DFT results

Formula; System; Theory; Remark; Harmonic wavenumber [cm-1]
amorphous SiO2 with 4.1 OH per nm²; loss peak (mostly the O-H stretch of weakly hydrogen-bonded OH bonded to Si) in the infrared difference spectrum (after less before, reacting groups only, field normal to the surface, 20 cm-1 line width) of the step O-H* + O-MoOCl3* → (O)2MoOCl2* + HCl (earlier: MoOCl4 binds at O-H and loses Cl as HCl), 1.5 nm² cell; r2SCAN+rVV10; "such values missed their lab check in r2SCAN+rVV10; one small patch, and a learned potential made the glass; the product may have lower forms"; 3737